Computed values

Al₃B₂P₅ (I4̄m2, tetragonal) / PBEsol / electron band mass 0.36 m_0
CuHgAlTe3 (Cm) / r2SCAN / electron band mass 0.08 m_0
27R-SiC (R3m) / PBEsol / electron band mass 0.38 m_0 [observed: SiC (phase not stated): electron mass 0.6 m_e (mean value)]
zinc metasilicate ilmenite / r2SCAN / electron band mass 0.36 m_0
LuTaN2O (P21/c), on the lattice of LaTaN2O / PBEsol / electron band mass 0.56 m_0
Bi₇SbSe₁₂ (Pm, monoclinic) / rev-vdW-DF2 / electron band mass 0.22 m_0
Hf₂Al₂O₇ (C2/m, monoclinic) / BLYP / electron band mass 0.67 m_0
NaK₂GeOF₅ (I4mm, tetragonal), +0.75% biaxial strain in the (110) plane / HSE06 / electron band mass 0.54 m_0
MoWSSe₃ (C2/m, monoclinic) / GFN1-xTB (tight binding) / electron band mass 0.90 m_0
Nb₁₃LiO₃₃ (C2/m, monoclinic), +0.75% shear strain between [100] and [010] / PBEsol (remark: doubtful: the cells may differ in a second way, such as a distortion that only some of them made, so their differences needn't come from the stated change) / electron band mass 0.82 m_0
C₁₈H₁₀S₄ (P1̄, triclinic) / rVV10 (remark: doubtful: the cell isn't fully relaxed) / electron band mass 0.70 m_0
wurtzite cadmium selenide (P6₃mc, hexagonal), +6.75% shear strain between [11-20] and [0001] / GAM / electron band mass 0.06 m_0 [observed: unstrained CdSe (P63mc): electron mass 0.13 m_e (at Γ)]
Cu₆SrF₈ (R3̄, rhombohedral) / r2SCAN / electron band mass 1.09 m_0
TiZrSr₂N₄ (P4mm, tetragonal) / HSE06 (remark: doubtful) / electron band mass 0.35 m_0
In₂Al₃CuSe₈ (P4̄, tetragonal) / r2SCAN / electron band mass 0.19 m_0
TiWO5 (Pmc21), +1.5% uniaxial strain along [100] / PBEsol / electron band mass 1.06 m_0
SnS2 (R-3m), +1.5% biaxial strain in the (10-10) plane, other dimensions held / r²SCAN+D3(BJ) / electron band mass 0.54 m_0
C₂₆H₁₀F₂N₄S₂ (P1̄, triclinic), at 2 GPa / LDA / electron band mass 1.02 m_0
C₂N₂O₆S₂ (C2/c, monoclinic), at 3 GPa / r²SCAN+D3(BJ) / electron band mass 3.06 m_0
YSeCl (Pmmn, orthorhombic) / LDA / electron band mass 0.66 m_0
SnSrSb₂O₈ (C2/m, monoclinic) / r²SCAN-L / electron band mass 0.40 m_0
Nb₆Ti₇Li₂O₃₀ (P3, trigonal), -1.5% uniaxial strain along [1-100] / HSE06 (remark: doubtful) / electron band mass 2.20 m_0
N-niobium pentoxide, -2% biaxial strain in the (001) plane / PBEsol / electron band mass 0.70 m_0 [observed: unstrained Nb2O5 (phase not stated): electron mass 3 m_e (density-of-states)]
AlGeTaO6 (P42nm), +2% uniaxial strain along [001] / BEEF-vdW / electron band mass 0.75 m_0
ZrS₃ (zirconium trisulfide) (Cmcm, orthorhombic), at 3 GPa / rev-vdW-DF2 (remark: doubtful) / electron band mass 0.75 m_0
C₆H₆BFO₂ (P2₁/c, monoclinic), +2% biaxial strain in the (010) plane / rVV10 (remark: doubtful) / electron band mass 2.87 m_0
N (nitrogen) (Immm, orthorhombic), at 1.5 GPa / r²SCAN+D3(BJ) / electron band mass 1.60 m_0
AuSr₂P (R3m, rhombohedral) / WC / electron band mass 0.40 m_0
PbSr₄Te₅ (I4/mmm, tetragonal) / TASK / electron band mass 0.21 m_0
Al₄B₃P₃As₄ (R3m, rhombohedral), +0.75% uniaxial strain along [0001] / PBEsol (remark: doubtful: the gap is so narrow that the bands may be inverted) / electron band mass 0.32 m_0
MgCu2SiS4 (Pmn21), +1.5% biaxial strain in the (100) plane / LDA / electron band mass 0.23 m_0
RbTiPO5 (Pna21) / r2SCAN (remark: doubtful) / electron band mass 2.41 m_0